Computed values

Task: estimate the DFT (PBEsol) result for a neutral Sr vacancy in SrYPb6 in Fm-3m (32-atom cell).
Answer: DOS near E_F (about ±0.4 eV) 0.466 states/eV per atom

Q: What does hybrid DFT (HSE06) give for neutral V(Fe) in BaFeSi3 in #107 (relative to the pure elements, supercell of 25 atoms) (remark: doubtful: it includes the strain energy of another functional's geometry)?
A: The E_form is -2.73 eV.